When a free-standing (011) film of 8 cation layers cut from polar orthorhombic (Pca21) HfO2 (polar axis c, with 1 × (O²⁻ added on the positive face and O²⁻ taken off on the negative face) per 37 Å² cell) is calculated with r²SCAN on r²SCAN+rVV10 geometries (remark: not checked against measurements), the energy of the crystal that it was cut from relative to the bulk monoclinic (P21/c) phase is 61.7 meV per cation. We ran PBEsol on r²SCAN+rVV10 geometries on a Pca2_1 ZrO2 (011) slab in vacuum (8 cation layers) (bulk P along [001], HCl surface density of 1 per 38 Å² on each of the two faces) (remark: not checked against measurements) and found that its energy of the crystal that it was cut from relative to the bulk monoclinic (P21/c) phase is 52.3 meV per cation. When a Pca2_1 Hf0.5Zr0.5O2 (001) slab in vacuum (8 cation layers) (each surface takes up 2 H2O per 26 Å² cell, polar direction c, Hf and Zr ordered in alternate layers, face polarities refer to the film as cut) is calculated with r²SCAN on r²SCAN+rVV10 geometries (remark: not checked against measurements), the energy of the crystal that it was cut from relative to the bulk monoclinic (P21/c) phase is 55.3 meV per cation.